Relaxed structures from a DFT study of Nb on Si's site at the Si core of the basal 30° Shockley partial in SiC (P63mc)

They can include metastable forms and reference structures, such as a clean host or a free molecule. Learned potentials proposed many of the starting structures, and made any amorphous part.

The defect in the dipole's cell (C448NbSi447, charge +1), relaxed in r2SCAN:
896
Lattice="19.1785 -20.1684 -0.681 18.2296 20.1684 0.7312 0 0 12.3107" pbc="T T T"
Si 11.867 0.265 0.046
Si 20.799 -2.198 0.137
C 15.392 -0.33 0.085
C 17.272 -17.957 0.194
Si 20.837 -17.333 0.198
C 20.891 -5.355 0.244
Si 19.097 -4.73 0.23
C 19.042 -2.835 0.159
C 24.443 -2.807 0.176
Si 15.486 -2.219 0.192
C 15.553 -15.435 0.286
C 20.888 -15.442 0.251
Si 19.114 -14.809 0.261
C 19.141 -12.914 0.292
C 24.502 -12.927 0.317
Si 15.585 -12.288 0.324
Si 20.925 -12.291 0.293
C 15.592 -10.404 0.325
C 20.931 -10.399 0.304
Si 17.368 -9.773 0.302
Si 22.712 -9.767 0.328
C 17.36 -7.88 0.284
C 22.704 -7.864 0.322
Si 15.58 -7.261 0.298
Si 20.914 -7.248 0.286
C 15.56 -5.376 0.271
Si 13.778 -4.756 0.311
Si 24.475 -4.709 0.283
C 13.739 -2.863 0.275
Si 10.248 -2.318 0.337
Si 26.231 -2.154 0.25
C 13.806 -12.904 0.363
C 10.257 -10.391 0.425
C 26.288 -10.404 0.39
Si 12.037 -9.774 0.374
C 12.033 -7.893 0.355
Si 10.252 -7.285 0.416
Si 26.287 -7.227 0.407
C 10.249 -5.414 0.421
C 26.283 -5.317 0.381
Si 28.073 -9.775 0.458
C 28.07 -7.862 0.486
Si 8.479 -4.785 0.495
C 8.486 -2.907 0.536
C 31.687 -5.357 0.608
Si 29.917 -4.71 0.565
C 29.984 -2.812 0.646
Si 8.667 0.247 0.593
C 3.222 -2.845 0.668
Si 5 -2.221 0.652
Si 31.784 -2.193 0.713
C 5.075 -0.327 0.75
C 31.891 -0.298 0.845
Si 3.327 0.312 0.78
Si 35.428 0.321 0.842
Si 30.157 0.346 0.92
C 3.426 2.203 0.876
Si 7.051 2.787 0.94
C 8.848 2.115 0.991
C 30.206 2.241 1.026
Si 33.744 2.846 0.963
C 7.09 4.685 0.998
Si 5.304 5.337 0.967
Si 7.112 7.857 1.044
Si 28.485 2.972 1.137
Si 10.698 5.295 1.124
Si 32.02 5.375 1.068
C 10.69 7.211 1.127
C 28.491 4.825 1.158
Si 26.711 5.422 1.234
C 26.709 7.297 1.227
Si 12.474 7.85 1.209
Si 28.488 7.906 1.169
C 12.467 9.75 1.221
Si 24.927 10.4 1.225
C 24.93 12.28 1.222
C 25 2.245 1.302
C 12.497 4.684 1.259
C 23.183 4.751 1.316
Si 16.076 5.349 1.327
Si 21.403 5.373 1.338
C 16.053 7.245 1.284
C 21.385 7.264 1.307
Si 17.828 7.876 1.304
Si 23.154 7.898 1.281
C 17.82 9.764 1.293
C 23.15 9.776 1.264
Si 14.252 10.386 1.265
Si 19.598 10.399 1.292
C 14.259 12.287 1.287
C 19.606 12.292 1.301
Si 12.482 12.915 1.256
Si 17.832 12.914 1.311
Si 23.16 12.909 1.269
C 17.858 14.803 1.343
C 23.176 14.791 1.301
Si 16.089 15.436 1.345
Si 21.413 15.431 1.339
Si 25.073 0.348 1.422
C 14.339 2.19 1.421
C 19.703 2.217 1.422
Si 12.522 2.785 1.354
Si 17.913 2.838 1.423
Si 23.222 2.866 1.363
C 17.864 4.726 1.356
C 16.14 17.333 1.408
Si 17.93 17.963 1.422
C 23.342 -0.301 1.514
Si 19.798 0.323 1.53
C 18.007 19.859 1.499
C 18.054 -0.321 1.571
Si 14.448 0.298 1.598
C 19.933 -17.959 1.723
Si 18.17 -17.328 1.742
C 16.388 -2.847 1.731
C 21.727 -2.824 1.69
Si 18.14 -2.21 1.685
Si 23.496 -2.184 1.685
C 12.66 -0.352 1.693
C 18.216 -15.439 1.795
Si 16.448 -14.805 1.824
Si 21.793 -14.816 1.799
C 21.819 -12.916 1.83
Si 18.252 -12.291 1.835
C 18.259 -10.402 1.84
Si 20.037 -9.77 1.84
C 14.693 -7.881 1.846
C 20.028 -7.873 1.826
Si 18.244 -7.255 1.817
C 18.221 -5.366 1.78
C 23.581 -5.337 1.822
Si 16.436 -4.74 1.792
Si 21.777 -4.721 1.775
Si 12.825 -2.234 1.806
C 16.471 -12.913 1.854
Si 12.925 -12.274 1.912
Si 23.606 -12.297 1.853
C 12.927 -10.398 1.905
C 23.609 -10.398 1.872
Si 14.702 -9.772 1.866
Si 25.393 -9.766 1.921
C 25.386 -7.854 1.931
Si 12.912 -7.266 1.882
Si 23.596 -7.236 1.866
C 12.893 -5.38 1.866
Si 11.112 -4.758 1.943
Si 27.198 -4.666 1.924
C 27.217 -2.728 1.85
Si 9.365 -9.774 1.973
C 9.362 -7.899 1.961
Si 7.59 -7.276 2.021
Si 28.971 -7.231 2.043
C 7.598 -5.401 2.045
C 11.065 -2.832 1.95
C 28.982 -5.322 2.065
Si 5.84 -4.75 2.106
Si 7.665 -2.259 2.118
Si 32.594 -4.726 2.172
C 5.877 -2.856 2.165
C 32.65 -2.828 2.246
Si 2.352 -2.209 2.219
Si 29.069 -2.16 2.166
C 7.827 -0.367 2.196
Si 34.446 -2.201 2.277
C 2.422 -0.314 2.296
Si 0.671 0.319 2.32
Si 6.026 0.287 2.279
Si 27.636 0.548 2.344
C 34.528 -0.306 2.372
Si 32.773 0.331 2.409
C 6.126 2.175 2.447
Si 4.345 2.819 2.432
C 29.276 -0.293 2.458
C 32.849 2.22 2.498
C 4.395 4.713 2.49
Si 9.78 2.727 2.62
Si 31.098 2.863 2.566
C 9.791 4.646 2.627
C 31.127 4.75 2.613
Si 8.001 5.308 2.562
C 8.008 7.221 2.588
C 27.62 2.366 2.698
Si 29.372 5.42 2.689
C 29.377 7.295 2.7
Si 9.794 7.846 2.657
C 9.789 9.753 2.686
Si 25.852 2.919 2.813
C 25.827 4.79 2.79
Si 13.394 5.328 2.8
Si 24.054 5.399 2.838
C 13.376 7.23 2.763
C 18.721 7.255 2.849
C 24.044 7.282 2.817
Si 15.155 7.864 2.812
Si 20.493 7.885 2.844
Si 25.818 7.906 2.773
C 15.146 9.758 2.81
C 20.487 9.77 2.829
C 25.816 9.777 2.756
Si 11.572 10.388 2.751
Si 16.928 10.393 2.83
Si 22.263 10.403 2.808
C 11.573 12.297 2.779
C 16.936 12.29 2.845
C 22.269 12.29 2.811
Si 15.159 12.912 2.836
Si 20.498 12.915 2.84
C 11.606 2.136 2.896
C 22.354 2.23 2.92
Si 15.236 2.824 2.948
Si 20.572 2.85 2.946
C 15.19 4.713 2.867
C 20.527 4.736 2.889
Si 18.743 5.362 2.887
C 15.186 14.805 2.87
C 20.52 14.801 2.872
Si 18.754 15.435 2.892
C 26.05 -0.25 2.978
Si 22.439 0.337 3.034
C 17.035 2.206 2.972
C 18.8 17.329 2.95
C 15.399 -0.334 3.129
C 20.695 -0.311 3.085
Si 17.143 0.312 3.084
C 19.045 -2.834 3.235
Si 20.805 -2.198 3.207
C 17.273 -17.956 3.272
Si 20.838 -17.333 3.274
C 20.889 -15.442 3.328
Si 19.115 -14.809 3.338
C 15.56 -5.377 3.345
C 20.893 -5.355 3.32
Si 19.098 -4.73 3.307
C 13.738 -2.867 3.331
C 24.446 -2.789 3.257
Si 15.485 -2.222 3.256
Si 26.231 -2.116 3.29
Si 11.789 0.255 3.294
C 15.554 -15.434 3.363
C 13.807 -12.904 3.44
C 19.141 -12.914 3.369
C 24.5 -12.924 3.394
Si 15.586 -12.288 3.4
Si 20.925 -12.292 3.37
C 15.592 -10.404 3.399
C 20.931 -10.399 3.382
Si 17.368 -9.773 3.379
Si 22.712 -9.767 3.404
C 12.033 -7.893 3.432
C 17.36 -7.88 3.36
C 22.703 -7.864 3.399
Si 15.58 -7.262 3.375
Si 20.914 -7.247 3.363
C 26.282 -5.302 3.448
Si 13.779 -4.758 3.383
Si 24.477 -4.694 3.358
C 10.257 -10.389 3.503
C 26.289 -10.405 3.468
Si 12.037 -9.774 3.45
Si 28.072 -9.772 3.534
Si 10.253 -7.287 3.484
Si 26.286 -7.218 3.478
C 10.247 -5.416 3.491
C 28.068 -7.857 3.563
Si 8.476 -4.791 3.584
Si 29.902 -4.703 3.639
C 8.474 -2.917 3.647
Si 10.227 -2.317 3.598
C 31.677 -5.352 3.685
C 3.223 -2.844 3.74
C 29.943 -2.805 3.713
Si 5.002 -2.221 3.721
Si 31.761 -2.187 3.786
C 5.084 -0.326 3.794
Si 3.332 0.312 3.837
Si 8.593 0.262 3.842
C 31.865 -0.293 3.938
Si 35.43 0.322 3.92
Si 30.11 0.355 4.006
C 3.429 2.202 3.951
Si 7.036 2.802 4.025
Si 33.744 2.847 4.04
Si 5.3 5.342 4.045
C 8.812 2.139 4.087
C 30.206 2.241 4.108
C 7.082 4.695 4.078
Si 32.021 5.376 4.145
Si 7.112 7.857 4.122
C 10.217 -0.507 4.16
Si 28.477 2.931 4.22
C 28.486 4.803 4.239
Si 10.7 5.296 4.199
C 10.691 7.211 4.204
Si 28.488 7.909 4.246
C 12.502 4.688 4.33
Si 26.713 5.42 4.31
C 26.71 7.296 4.304
Si 12.474 7.85 4.286
C 12.466 9.752 4.298
C 23.15 9.777 4.341
Si 14.251 10.388 4.343
Si 24.927 10.401 4.302
C 24.93 12.282 4.299
Si 12.477 12.92 4.333
Si 23.16 12.909 4.345
C 24.995 2.266 4.376
Si 12.535 2.796 4.425
Si 23.219 2.872 4.436
C 17.863 4.725 4.434
C 23.18 4.756 4.392
Si 16.074 5.348 4.405
Si 21.402 5.376 4.415
C 16.052 7.245 4.362
C 21.384 7.266 4.385
Si 17.828 7.876 4.382
Si 23.153 7.899 4.358
C 17.819 9.765 4.371
Si 19.598 10.399 4.37
C 14.256 12.29 4.364
C 19.606 12.292 4.379
Si 17.832 12.914 4.389
C 17.858 14.803 4.422
C 23.176 14.792 4.374
Si 16.089 15.437 4.423
Si 21.413 15.431 4.414
Si 25.101 0.38 4.476
C 14.356 2.191 4.493
C 19.7 2.216 4.499
Si 17.91 2.837 4.501
C 16.142 17.332 4.487
Si 17.931 17.964 4.501
C 18.035 -0.32 4.65
C 23.356 -0.286 4.575
Si 19.787 0.323 4.605
C 18.008 19.859 4.579
Si 23.489 -2.171 4.746
C 12.845 -0.367 4.75
Si 14.533 0.298 4.66
C 19.936 -17.96 4.8
Si 18.171 -17.329 4.819
Si 21.777 -4.718 4.85
C 16.376 -2.843 4.808
C 21.725 -2.82 4.764
Si 18.132 -2.209 4.758
C 18.217 -15.44 4.873
Si 16.448 -14.805 4.902
Si 21.79 -14.812 4.878
C 16.47 -12.912 4.932
C 21.817 -12.914 4.908
Si 18.252 -12.291 4.913
Si 23.606 -12.296 4.932
C 18.258 -10.402 4.918
Si 14.707 -9.777 4.944
Si 20.036 -9.77 4.917
C 14.704 -7.894 4.924
C 20.027 -7.873 4.903
Si 18.242 -7.254 4.894
Si 23.595 -7.234 4.94
C 12.926 -5.419 4.943
C 18.218 -5.365 4.856
C 23.579 -5.336 4.895
Si 16.431 -4.738 4.869
C 27.196 -2.728 4.902
Si 12.87 -2.261 4.88
Si 12.925 -12.273 4.989
C 12.928 -10.397 4.983
C 23.61 -10.397 4.95
Si 25.393 -9.764 4.997
C 9.365 -7.891 5.039
C 25.387 -7.848 5.005
Si 12.929 -7.286 4.96
Si 11.152 -4.838 5.017
Si 27.19 -4.659 4.991
C 11.165 -3.009 5.02
Si 9.366 -9.77 5.051
Si 7.589 -7.277 5.1
Si 28.968 -7.228 5.12
C 7.59 -5.405 5.125
C 28.974 -5.32 5.142
Si 5.83 -4.756 5.184
Si 32.591 -4.726 5.245
C 5.844 -2.87 5.245
Si 7.602 -2.251 5.2
Si 29.029 -2.146 5.235
C 32.646 -2.829 5.313
Si 2.359 -2.209 5.297
Si 34.445 -2.201 5.35
C 7.615 -0.358 5.297
C 2.441 -0.313 5.373
C 34.532 -0.306 5.445
Si 0.68 0.318 5.397
Si 5.93 0.303 5.37
C 29.166 -0.262 5.517
Si 32.781 0.333 5.475
C 6.102 2.189 5.527
Si 4.335 2.831 5.512
C 32.851 2.221 5.575
Si 31.101 2.866 5.638
C 4.389 4.721 5.568
Si 8.003 5.309 5.639
Si 9.799 2.74 5.688
C 9.797 4.653 5.704
C 31.127 4.752 5.689
C 8.008 7.222 5.667
Si 9.794 7.847 5.734
C 27.59 2.377 5.77
Si 29.373 5.424 5.758
C 13.374 7.228 5.841
C 29.377 7.298 5.774
Si 25.818 7.907 5.849
C 9.788 9.755 5.763
C 25.817 9.78 5.833
Si 11.571 10.39 5.828
C 10.243 -0.516 5.899
Si 25.835 2.943 5.882
C 15.188 4.713 5.948
C 25.822 4.805 5.867
Si 13.392 5.325 5.881
Si 24.049 5.406 5.915
C 18.721 7.256 5.927
C 24.042 7.287 5.894
Si 15.154 7.864 5.89
Si 20.493 7.887 5.921
C 15.145 9.758 5.887
C 20.487 9.771 5.907
Si 16.927 10.393 5.908
Si 22.264 10.404 5.886
C 11.571 12.3 5.857
C 16.935 12.29 5.923
C 22.271 12.292 5.888
Si 15.157 12.913 5.913
Si 20.499 12.915 5.918
C 15.184 14.806 5.946
C 20.522 14.802 5.95
C 25.941 -0.27 6.028
C 11.637 2.154 5.955
C 22.353 2.235 5.996
Si 15.232 2.823 6.029
Si 20.571 2.852 6.022
C 20.526 4.738 5.966
Si 18.743 5.362 5.964
Si 18.756 15.436 5.969
C 18.804 17.331 6.028
Si 22.438 0.344 6.096
Si 27.592 0.559 6.119
C 17.033 2.206 6.054
C 15.392 -0.33 6.24
C 20.696 -0.31 6.156
Si 11.867 0.265 6.201
Si 17.139 0.312 6.182
C 17.272 -17.957 6.35
C 19.038 -2.834 6.307
C 24.417 -2.798 6.331
Si 15.486 -2.219 6.346
Si 20.794 -2.197 6.274
Si 26.176 -2.116 6.317
Si 20.837 -17.332 6.353
C 15.553 -15.435 6.441
C 20.888 -15.442 6.407
Si 19.115 -14.809 6.417
C 19.141 -12.914 6.447
Si 20.925 -12.291 6.448
C 17.36 -7.88 6.44
Si 20.913 -7.247 6.439
C 15.56 -5.376 6.426
C 20.891 -5.355 6.395
Si 19.096 -4.73 6.382
Si 24.465 -4.699 6.432
C 13.739 -2.863 6.43
C 13.805 -12.904 6.518
C 24.502 -12.926 6.472
Si 15.585 -12.288 6.48
C 15.592 -10.404 6.48
C 20.931 -10.399 6.46
C 26.288 -10.402 6.545
Si 12.037 -9.774 6.53
Si 17.368 -9.773 6.458
Si 22.712 -9.766 6.481
C 12.033 -7.893 6.511
C 22.703 -7.863 6.474
Si 15.58 -7.261 6.453
C 26.276 -5.299 6.522
Si 13.779 -4.756 6.466
Si 10.248 -2.318 6.492
C 10.257 -10.391 6.58
Si 28.072 -9.771 6.611
C 28.067 -7.855 6.64
Si 10.253 -7.285 6.572
Si 26.284 -7.219 6.553
C 10.249 -5.414 6.576
Si 8.479 -4.785 6.651
Si 29.903 -4.702 6.708
C 8.486 -2.906 6.691
Si 8.667 0.247 6.748
C 31.677 -5.351 6.761
C 3.222 -2.845 6.824
C 29.953 -2.801 6.771
Si 5 -2.221 6.808
Si 31.773 -2.19 6.854
C 5.075 -0.327 6.906
Si 3.327 0.312 6.935
C 31.884 -0.297 6.998
Si 35.427 0.322 6.997
C 3.426 2.203 7.031
Si 30.151 0.349 7.063
C 8.848 2.115 7.146
Si 7.051 2.787 7.095
Si 33.743 2.847 7.118
Si 5.304 5.337 7.122
C 30.203 2.243 7.179
C 7.09 4.685 7.154
Si 32.019 5.376 7.223
Si 7.112 7.859 7.2
Si 28.484 2.981 7.287
C 28.491 4.831 7.313
Si 10.698 5.296 7.279
C 10.69 7.212 7.283
Si 28.488 7.906 7.324
C 24.986 2.279 7.447
C 12.497 4.684 7.415
Si 26.71 5.425 7.389
C 16.053 7.246 7.44
C 26.708 7.299 7.383
Si 12.473 7.851 7.364
Si 23.153 7.899 7.436
C 12.466 9.753 7.375
C 17.819 9.765 7.449
C 23.15 9.777 7.42
Si 14.251 10.388 7.42
Si 19.598 10.399 7.448
Si 24.927 10.4 7.381
C 14.256 12.29 7.442
C 24.93 12.28 7.378
Si 12.477 12.92 7.409
Si 23.16 12.909 7.425
Si 25.041 0.399 7.541
Si 12.522 2.785 7.509
Si 23.211 2.88 7.514
C 17.864 4.726 7.511
C 23.177 4.761 7.471
Si 16.075 5.35 7.482
Si 21.399 5.378 7.493
C 21.383 7.267 7.462
Si 17.828 7.876 7.459
C 19.606 12.292 7.456
Si 17.831 12.914 7.466
C 17.857 14.804 7.498
C 23.176 14.791 7.457
Si 16.088 15.437 7.5
Si 21.413 15.431 7.494
C 14.339 2.19 7.576
C 19.703 2.217 7.577
Si 17.913 2.839 7.579
C 16.139 17.333 7.562
Si 17.929 17.964 7.577
C 18.054 -0.321 7.726
C 23.327 -0.288 7.664
Si 19.797 0.324 7.683
C 18.006 19.859 7.654
C 21.698 -2.821 7.833
Si 18.14 -2.21 7.837
Si 23.447 -2.169 7.804
C 12.661 -0.352 7.849
Si 14.448 0.298 7.754
C 19.933 -17.959 7.878
Si 18.17 -17.328 7.897
C 18.222 -5.365 7.934
Si 16.436 -4.74 7.947
Si 21.768 -4.719 7.926
C 16.388 -2.847 7.885
C 27.248 -2.738 7.906
C 18.216 -15.439 7.95
Si 16.448 -14.805 7.98
Si 21.793 -14.816 7.955
C 16.471 -12.913 8.01
C 21.819 -12.915 7.986
Si 18.252 -12.29 7.99
Si 23.607 -12.295 8.008
C 18.259 -10.402 7.996
C 23.61 -10.395 8.027
Si 14.702 -9.772 8.022
Si 20.037 -9.77 7.995
C 14.694 -7.881 8.002
C 20.029 -7.872 7.981
Si 12.912 -7.266 8.038
Si 18.244 -7.254 7.971
Si 23.591 -7.24 8.017
C 12.893 -5.38 8.021
C 23.572 -5.341 7.969
Si 12.825 -2.234 7.962
Si 12.924 -12.274 8.067
C 12.927 -10.398 8.06
Si 9.365 -9.774 8.128
Si 25.394 -9.762 8.075
C 9.363 -7.899 8.116
C 25.388 -7.843 8.085
Si 11.112 -4.758 8.098
Si 27.198 -4.685 8.059
C 11.066 -2.832 8.106
Si 7.59 -7.276 8.177
Si 28.97 -7.231 8.197
C 7.598 -5.401 8.2
C 28.98 -5.316 8.219
Si 5.84 -4.75 8.261
Si 32.591 -4.725 8.323
C 5.877 -2.856 8.32
Si 7.665 -2.259 8.273
Si 29.11 -2.151 8.321
C 32.642 -2.826 8.392
Si 2.352 -2.209 8.374
Si 34.443 -2.201 8.428
C 7.827 -0.367 8.351
Si 6.026 0.287 8.434
C 2.422 -0.313 8.451
C 34.526 -0.306 8.525
Si 0.671 0.319 8.475
Si 27.647 0.573 8.468
C 29.273 -0.289 8.616
Si 32.771 0.331 8.562
C 6.126 2.175 8.602
Si 4.345 2.82 8.587
C 4.395 4.714 8.645
C 32.847 2.219 8.653
Si 31.097 2.863 8.721
Si 8.001 5.308 8.717
C 8.008 7.222 8.743
Si 9.78 2.727 8.776
C 9.791 4.646 8.783
C 31.125 4.749 8.768
Si 29.372 5.421 8.846
Si 9.793 7.847 8.812
C 9.788 9.756 8.84
C 27.622 2.376 8.852
C 25.826 4.792 8.946
C 13.376 7.23 8.917
C 29.377 7.296 8.856
Si 25.818 7.906 8.929
C 25.816 9.777 8.912
Si 11.572 10.389 8.906
C 11.572 12.3 8.934
Si 25.849 2.924 8.965
C 15.19 4.713 9.022
C 20.526 4.737 9.045
Si 13.395 5.328 8.955
Si 18.743 5.362 9.043
Si 24.052 5.401 8.994
C 18.721 7.255 9.005
C 24.043 7.283 8.973
Si 15.155 7.865 8.967
Si 20.493 7.886 9
C 15.146 9.758 8.964
C 20.487 9.771 8.985
Si 16.928 10.393 8.986
Si 22.263 10.403 8.964
C 16.935 12.29 9
C 22.269 12.29 8.966
Si 15.158 12.913 8.99
Si 20.498 12.915 8.995
C 15.184 14.806 9.023
C 20.52 14.801 9.027
Si 18.754 15.435 9.047
C 26.014 -0.156 9.078
C 11.606 2.136 9.051
C 17.036 2.206 9.127
C 22.354 2.234 9.076
Si 15.236 2.824 9.104
Si 20.57 2.851 9.102
C 18.799 17.329 9.105
C 20.692 -0.31 9.242
Si 17.144 0.311 9.241
Si 22.431 0.343 9.189
C 15.4 -0.334 9.285
C 17.272 -17.957 9.427
Si 20.838 -17.333 9.429
C 19.04 -2.834 9.392
C 24.312 -2.823 9.386
Si 15.486 -2.222 9.412
Si 20.797 -2.197 9.362
Si 11.79 0.254 9.45
C 15.554 -15.434 9.518
C 20.889 -15.442 9.484
Si 19.115 -14.809 9.494
C 19.141 -12.914 9.525
C 24.5 -12.923 9.55
Si 20.925 -12.291 9.526
C 20.931 -10.399 9.537
Si 17.368 -9.773 9.535
C 17.361 -7.88 9.516
Si 15.58 -7.262 9.531
Si 20.913 -7.247 9.518
C 15.561 -5.376 9.5
C 20.892 -5.353 9.476
Si 13.78 -4.758 9.538
Si 19.096 -4.73 9.463
Si 24.445 -4.72 9.512
C 13.74 -2.867 9.487
Nb 26.241 -2.141 9.528
C 13.806 -12.904 9.595
Si 15.586 -12.288 9.556
C 15.592 -10.404 9.555
C 26.288 -10.403 9.623
Si 12.037 -9.774 9.606
Si 22.712 -9.767 9.56
C 12.033 -7.893 9.588
C 22.703 -7.864 9.554
Si 10.252 -7.287 9.64
Si 26.286 -7.215 9.637
C 10.248 -5.416 9.647
C 26.282 -5.269 9.612
C 10.257 -10.39 9.659
Si 28.072 -9.772 9.689
C 28.068 -7.853 9.719
Si 8.476 -4.791 9.74
C 31.681 -5.354 9.839
Si 29.909 -4.709 9.797
C 8.474 -2.917 9.802
Si 10.228 -2.317 9.753
C 3.223 -2.844 9.895
C 29.958 -2.808 9.874
Si 5.002 -2.221 9.876
Si 31.774 -2.188 9.943
C 5.084 -0.327 9.949
Si 3.331 0.312 9.992
Si 8.593 0.262 9.997
C 31.867 -0.294 10.093
Si 35.429 0.322 10.075
C 3.429 2.202 10.106
Si 30.113 0.354 10.17
C 8.812 2.139 10.242
Si 7.036 2.802 10.18
Si 33.744 2.847 10.195
C 7.082 4.696 10.233
Si 5.3 5.342 10.2
C 10.217 -0.507 10.315
C 30.207 2.239 10.265
Si 32.02 5.375 10.301
Si 7.111 7.858 10.277
Si 28.479 2.931 10.38
C 28.487 4.802 10.396
Si 10.699 5.296 10.353
C 10.691 7.211 10.358
Si 12.474 7.849 10.441
Si 28.487 7.908 10.403
C 24.996 2.266 10.537
C 12.503 4.688 10.486
C 23.181 4.755 10.549
Si 26.713 5.417 10.468
C 16.052 7.244 10.518
C 21.384 7.265 10.54
C 26.71 7.294 10.46
Si 17.828 7.876 10.537
Si 23.154 7.898 10.514
C 12.467 9.751 10.452
C 17.819 9.764 10.526
C 23.15 9.776 10.497
Si 14.252 10.387 10.498
Si 19.598 10.399 10.526
Si 24.927 10.401 10.458
C 14.258 12.289 10.519
C 19.606 12.292 10.534
C 24.93 12.282 10.454
Si 12.48 12.917 10.488
Si 17.832 12.914 10.544
Si 23.16 12.909 10.5
C 23.176 14.792 10.53
C 14.356 2.191 10.648
Si 12.535 2.796 10.58
Si 23.217 2.872 10.595
C 17.863 4.725 10.59
Si 16.074 5.348 10.56
Si 21.402 5.376 10.571
C 17.857 14.804 10.577
Si 16.089 15.436 10.578
Si 21.413 15.431 10.569
C 16.14 17.332 10.639
C 23.351 -0.289 10.734
Si 25.088 0.385 10.65
C 19.701 2.216 10.657
Si 17.911 2.836 10.657
Si 17.93 17.963 10.655
C 18.007 19.859 10.733
C 18.036 -0.32 10.807
Si 14.533 0.298 10.816
Si 19.788 0.322 10.765
C 21.709 -2.822 10.93
Si 18.134 -2.208 10.918
Si 23.462 -2.171 10.932
C 12.845 -0.367 10.905
C 19.936 -17.96 10.955
Si 18.171 -17.33 10.974
C 18.217 -15.44 11.028
Si 21.79 -14.812 11.033
Si 18.242 -7.254 11.05
C 18.219 -5.364 11.013
Si 16.431 -4.738 11.025
Si 21.771 -4.721 11.011
C 16.378 -2.843 10.965
Si 12.871 -2.261 11.036
Si 16.448 -14.805 11.058
C 16.471 -12.912 11.088
C 21.817 -12.914 11.064
Si 12.925 -12.274 11.144
Si 18.252 -12.29 11.068
Si 23.606 -12.296 11.087
C 12.928 -10.397 11.138
C 18.259 -10.402 11.073
C 23.61 -10.396 11.106
Si 14.707 -9.777 11.099
Si 20.037 -9.77 11.073
C 14.705 -7.894 11.079
C 20.028 -7.872 11.059
Si 12.929 -7.286 11.115
Si 23.593 -7.241 11.098
C 12.926 -5.419 11.099
C 23.575 -5.341 11.057
Si 9.366 -9.77 11.206
Si 25.394 -9.765 11.152
C 9.365 -7.891 11.195
C 25.388 -7.846 11.162
Si 11.152 -4.838 11.172
Si 27.229 -4.701 11.191
C 11.166 -3.009 11.175
C 27.328 -2.806 11.209
Si 7.589 -7.277 11.256
Si 28.979 -7.243 11.279
C 7.59 -5.405 11.281
C 29 -5.344 11.302
Si 5.83 -4.756 11.339
Si 32.595 -4.727 11.402
C 5.844 -2.87 11.4
Si 7.602 -2.251 11.355
Si 29.096 -2.16 11.44
C 32.65 -2.831 11.473
Si 2.359 -2.209 11.452
Si 34.447 -2.202 11.506
C 7.615 -0.358 11.452
C 2.441 -0.313 11.528
Si 5.929 0.303 11.525
C 34.533 -0.307 11.6
Si 0.679 0.318 11.552
Si 32.784 0.332 11.632
C 29.179 -0.27 11.682
C 6.102 2.189 11.682
C 32.851 2.22 11.73
Si 4.335 2.831 11.667
C 4.388 4.721 11.723
Si 9.799 2.74 11.843
Si 31.101 2.865 11.796
C 31.128 4.751 11.845
Si 8.003 5.309 11.794
C 8.008 7.222 11.821
C 27.595 2.366 11.927
C 9.797 4.653 11.859
Si 29.374 5.422 11.915
C 29.378 7.296 11.93
Si 9.794 7.846 11.889
C 9.789 9.754 11.917
Si 25.842 2.931 12.048
C 25.823 4.796 12.026
Si 13.392 5.325 12.036
C 13.374 7.228 11.997
Si 15.154 7.863 12.045
Si 25.818 7.906 12.005
C 15.146 9.757 12.042
C 25.817 9.779 11.989
Si 11.575 10.385 11.983
Si 22.264 10.403 12.041
C 11.579 12.291 12.012
C 22.27 12.292 12.044
C 10.243 -0.516 12.054
C 11.637 2.154 12.111
C 15.189 4.712 12.103
C 20.528 4.736 12.122
Si 18.744 5.362 12.12
Si 24.051 5.402 12.072
C 18.722 7.255 12.082
C 24.043 7.284 12.05
Si 20.494 7.885 12.077
C 20.487 9.77 12.062
Si 16.928 10.392 12.063
C 16.936 12.289 12.078
Si 15.159 12.912 12.068
Si 20.499 12.915 12.073
C 15.186 14.804 12.101
C 20.521 14.802 12.105
Si 18.755 15.436 12.125
C 25.964 -0.307 12.172
C 17.033 2.206 12.209
C 22.357 2.23 12.154
Si 15.232 2.823 12.184
Si 20.573 2.85 12.18
C 18.802 17.331 12.183
C 20.7 -0.311 12.317
Si 17.139 0.312 12.339
Si 22.444 0.34 12.266
Si 27.602 0.549 12.291
